Computed values

[HSE06-D3(BJ)//r2SCAN+rVV10] α-cristobalite SiO₂(101) with a single-silanol density of 4.9 nm⁻², reaction O-H* + SiMe4 → O-SiMe3* + CH4 (first ligand exchange), 1.63 nm² supercell: theoretical initial band gap Eg of the thin slab with its surface states = 7.75 eV, highest occupied level of the slab relative to the vacuum level before the reaction = -9.20 eV, slab LUMO energy relative to vacuum before the reaction step = -1.44 eV, theoretical electronic gap of the thin slab model with its surface states in the TS structure = 6.61 eV, theoretical thin-slab band gap including surface states after the reaction and removal of any gaseous product = 6.86 eV, vacuum-referenced highest occupied level of the reacted slab once any volatile product has desorbed = -8.07 eV